Task: estimate the HSE06 result for a complex of hydrogen with silicon-site boron close to where Si<sub>4</sub>O<sub>5</sub>N<sub>2</sub> meets (001)-oriented Si (1.1 Å from interface 1 on the Si side) (remark: one site in one model; one charge is only metastable; includes a wider rearrangement of the stack; this method missed its lab check).
Answer: energy of the +2/+1 charge transition level above the valence-band maximum of silicon 1.74 eV and energy of the +1/0 charge transition level above the valence-band maximum of silicon -2.25 eV

Q: What does LDA + Landauer transport give for Mn substituting for Ni at the Σ7 (321)[-111] symmetric tilt grain boundary in CsCl-type NiAl (3.26 solute atoms per nm²) (remark: the same calculation in r2SCAN missed its lab check on pure metals' clean boundaries; the functionals differ widely on the added resistance; what a magnetic solute adds depends strongly on the functional; may not be converged)?
A: The AR_↑ is 1.33 fΩ m² and the spin-down RA product is 2.04 fΩ m².

Task: estimate the rev-vdW-DF2 result for solid C18H45B3N6 (SMILES CC(C)N(B1NB(N(C(C)C)C(C)C)NB(N(C(C)C)C(C)C)N1)C(C)C) (molecular crystal, Cc (No. 9), 2 formula units in the primitive cell) (remark: this method missed its lab check on differences between like compounds; this functional's sublimation energies depend on the pseudopotentials).
Answer: static sublimation energy without vibrational contributions 140.9 kJ mol⁻¹, molar sublimation enthalpy Δ_subH_m(298 K) 138.6 kJ mol⁻¹, energy cost of breaking up the lattice into free molecules without geometry relaxation 146.0 kJ mol⁻¹ and ΔE<sub>intra</sub> (crystal conformation → relaxed gas-phase conformation) -5.1 kJ mol⁻¹

Q: What does r2SCAN give for Ir-site Ti at the [1-10] symmetric tilt Σ3 (112) grain boundary in CsCl-type IrAl (0.88 nm² per solute atom) (remark: not checked against measurements)?
A: The E<sub>seg</sub> at the most stable segregation site, relative to a substitutional site in bulk IrAl (negative if bound) is -0.50 eV.

Task: estimate the PBEsol ΔSCF on r2SCAN geometries result for Al on Hf's site next to W on Hf's site in monoclinic HfO2 (space group P21/c) (charge +1, atom: O with 1 W at 1.90 Å, 2 Hf at 2.14 to 2.20 Å and 1 O at 2.42 Å, 1.9 Å from the defect) (remark: such values missed their lab check).
Answer: O 1s binding energy shift with respect to the corresponding site in the pristine bulk 0.33 eV and O 1s binding energy minus its site-averaged value in the defect-free lattice 0.57 eV

Q: What does ωB97M-V/SMD//B3LYP-D4 give for the aqueous cleavage of the Si-H bond of SiH2(NH2)-H (a cluster model of hydrogen-rich nitride or polysilazane) by OH⁻ (3 further explicit waters, etchant at 1 mol/L, associative path) (remark: this method missed its lab check)?
A: The electronic energy of the pre-reaction complex with respect to the separated reactants is -23.7 kJ mol⁻¹, the relative electronic energy of TS1 (Si–O bond forming, separated reactants = 0) is -14.9 kJ mol⁻¹, the ΔE<sub>el</sub> (separated reactants → INT1 adduct) is -47.2 kJ mol⁻¹, the electronic energy of the second transition state (hydrogen transfer) with respect to the isolated reactants is -22.9 kJ mol⁻¹, the relative electronic energy of the second intermediate (adduct, separated reactants set to zero) is -54.9 kJ mol⁻¹ and the electronic energy of the third transition state (formation of the Si–O bond) with respect to the isolated reactants is -26.8 kJ mol⁻¹.

Task: estimate the DD-PBE0 on HSE06 geometries result for Cl on O's site next to interstitial F in monoclinic ZrO2 (space group P21/c) (charge -1, spin 1/2, on the O site with 3 Zr at a mean 2.09 Å, about C1 symmetry, nucleus: O with 4 Zr at 2.13 to 2.23 Å, 2.17 Å from the atom with the most spin).
Answer: ¹⁷O A<sub>iso</sub> 0.92 MHz, ¹⁷O dipolar hyperfine coupling T (A∥ = a<sub>iso</sub> + 2T) -2.94 MHz, ¹⁷O nuclear quadrupole coupling e²Qq/h -0.89 MHz and Voronoi spin population of the atom 0.037 electrons

Q: What does harmonic transition-state theory on optB88-vdW//rev-vdW-DF2 give for Ir(acac)3* -> Ir(acac)2* + acac* on Ir(111), acac precoverage 1.9 per nm² (1.61 nm² cell, acac: acetylacetonate) (remark: the same calculation in rev-vdW-DF2 missed its lab check on clean surfaces' barriers; an adsorbed state may be short-lived; the barrier may be too high, as the path starts above the reactants' lowest state; DFT didn't follow the whole path; may be too fast, as any rise to the separated fragments isn't counted)?
A: The lg(k<sub>fwd</sub>/s⁻¹) at 200 °C is -13.5, the lg(k<sub>fwd</sub>/s⁻¹) at 300 °C is -9.5 and the lg(k<sub>fwd</sub>/s⁻¹) at 400 °C is -6.7.

Q: What does LAK on r2SCAN geometries give for α-Ga2O3 (R-3c) with Ti on 6.25% of the Ga sites (2.6×10²¹ cm⁻³) (periodic array of neutral dopants, at the undoped r2SCAN lattice, site symmetry 1, no spin-orbit coupling) (remark: not checked against measurements; another form is close in energy, and other methods may prefer it; other states lie between the host-like edges)?
A: The calculated bandgap shift upon doping, measured between the host-like band edges is 0.258 eV.

Task: estimate the r2SCAN ΔSCF on r2SCAN+rVV10 geometries result for an N atom (bonded to 2 C and Sn; one of 3 alike) of intact adsorbed Sn(NMe2)4 on SiO<sub>2</sub>(101) (α-cristobalite, 4.9 F nm⁻²) (θ = 0.61 nm⁻²) (remark: its lab check passed, but had no case like this).
Answer: BE(N 1s) relative to E<sub>vac</sub> of the surface prior to adsorption (single-line experimental calibration) 404.19 eV

Q: What does r2SCAN-D4//ωB97X-D3(BJ) give for Rh(C2H4)2Cp + CH<sub>3</sub>CH<sub>2</sub>OH → Rh(CH<sub>3</sub>CH<sub>2</sub>O)(C<sub>2</sub>H<sub>4</sub>)<sub>2</sub> + CpH (gas phase) (remark: the same calculation in ωB97M-V missed its lab check on transition metals' reaction enthalpies)?
A: The enthalpy change from reactants to products at 298 K is 149.2 kJ mol⁻¹.

Q: What does r2SCAN ΔSCF give for an O atom (neighbours Zn at 1.98 Å (which has 4 O), In at 2.10 Å (6 O), Zn at 2.11 Å (5 O), In at 2.15 Å (7 O)) in non-crystalline In-Zn oxide of metal composition In:Zn = 2:1 (defect-free, melt-quenched sample 4) (remark: not checked against measurements; a learned potential made the glass)?
A: The O 1s binding energy relative to the average for oxygen in the defect-free film is -0.23 eV.